{"compound": "am-Al₂O₃ with a surface F concentration of 7.2 at./nm²", "system": "surface F atom (bonded to Al; accepting an H bond from S; 0.3 Å above the adsorbate-free surface's top heavy atom) beside intact adsorbed H2S, 0.90 nm⁻² coverage", "method": "HSE06 ΔSCF on r2SCAN+rVV10 geometries", "remark": "its lab check passed, but had no case like this; one small patch, and a learned potential made the glass; the surface is metastable, as it has a lower form; a bond of the surface opens", "F 1s BE (vs. E_vac of the adsorbate-free surface, one-point calibration to experiment) [eV]": 691.31}
{"compound": "hydroxyl-covered monoclinic HfO₂(1̄11) with OH densities of 2.3 nm⁻² (terminal) and 2.3 nm⁻² (bridging)", "system": "F atom (in C2F3O2; bonded to C; one of 3 alike) of reacted CF3COOH (split into C2F3O2 (on Hf) and H (on O)), 0.76 nm⁻² coverage", "method": "PBEsol ΔSCF on r2SCAN+rVV10 geometries", "remark": "its lab check passed, but had no case like this; other products may be lower", "F 1s BE (vs. E_vac of the adsorbate-free surface, one-point calibration to experiment) [eV]": 693.47}
{"compound": "(101)-oriented α-cristobalite SiO₂ with a single-silanol surface concentration of 4.9 × 10¹⁴ cm⁻²", "system": "F atom (bonded to Si of the surface) of reacted XeF2 (split into FHOXe (with OH from the slab, with no bond to the surface) and F (on Si)), 0.61 nm⁻² coverage", "method": "r2SCAN ΔSCF on r2SCAN+rVV10 geometries", "remark": "its lab check passed, but had no case like this; other products may be lower", "F 1s BE (vs. E_vac of the adsorbate-free surface, one-point calibration to experiment) [eV]": 692.50}
{"compound": "bare Si(100) in the p(2×2) buckled-dimer reconstruction", "system": "F atom (bonded to Si, and to Si of the surface) of intact adsorbed SiMe3F, 0.85 nm⁻² coverage", "method": "HSE06 ΔSCF on r2SCAN+rVV10 geometries", "remark": "its lab check passed, but had no case like this; at best metastable, as a reacted form is lower", "F 1s BE (vs. E_vac of the adsorbate-free surface, one-point calibration to experiment) [eV]": 692.39}
{"compound": "β-Si3N4(0001) with 6.0 NH2 and 6.0 NH per nm²", "system": "F atom (bonded to N of the surface) of reacted ClF3 (split into ClF2 (with no bond to the surface) and F (on N)), coverage 0.67 per nm²", "method": "PBEsol ΔSCF on r2SCAN+rVV10 geometries", "remark": "its lab check passed, but had no case like this; other products may be lower; less sure, as electrons probably drifted into a level that the hole pulls down", "F 1s BE (vs. E_vac of the adsorbate-free surface, one-point calibration to experiment) [eV]": 690.60}
{"compound": "Ru(0001), with a quarter layer of O in hcp hollows (2×2)", "system": "F atom (bonded to Hf, and to Ru of the surface; one of 2 alike) of intact adsorbed HfF4, coverage 0.99 per nm²", "method": "r2SCAN ΔSCF on r2SCAN+rVV10 geometries", "remark": "its lab check passed, but had no case like this", "F 1s BE (vs. EF, one-point calibration to experiment) [eV]": 684.03}